First-principles data

Compound  Space group  Method  Result
Bi2ZnK2Rb2  R-3m  r2SCAN+rVV10  V/N 46 Å³ per atom
Zn20Ru2Y  Fd-3m  DFT (r2SCAN)  Bader partial charge averaged over Y sites 1.56 e; Bader partial charge averaged over Ru sites -0.82 e; Bader partial charge averaged over Zn sites 0.00 e
Al5Fe4W  P4/mmm  DFT (r2SCAN)  V/N 13 Å³ per atom
Al2Au2La  I4/mmm  DFT (r2SCAN)  bare Drude plasma energy 5.27 eV; smallest eigenvalue of the unscreened plasma frequency tensor 4.32 eV; lowest volume plasmon energy E_p 13.15 eV; plasmonic FOM (−Re ε/Im ε) at 633 nm 0.21; solar absorptance at zero transmittance 38 %; luminous transmittance T_lum for a 10 nm thin film 26 %
AcHI2  R3m  r2SCAN+rVV10  actinium 6d occupation number per atom 1.9; actinium 5f occupation number per atom 0.5; centre of gravity of the occupied Ac 5f states with respect to the top of the valence band -1.59 eV; hydrogen 1s occupation number per atom 1.1; centre of gravity of the occupied H 1s states with respect to the top of the valence band -1.30 eV; iodine 5p occupation number per atom 5.2
Y3Sb2Te  Immm  r2SCAN+rVV10  elastic constant C11 118 GPa; elastic constant C12 17.6 GPa; elastic constant C13 63.2 GPa; elastic constant C22 169 GPa; elastic constant C23 17.5 GPa; elastic constant C33 117 GPa
In3AuPt4Ba2  P-4m2  DFT (r2SCAN)  reflectance at a wavelength of 450 nm 48 %; reflectance at a wavelength of 550 nm 49 %; reflectance at a wavelength of 633 nm 56 %; reflectance at a wavelength of 650 nm 57 %
Ti3O3N2  Cm  DFT (r2SCAN)  formation energy per atom -2.6 eV per atom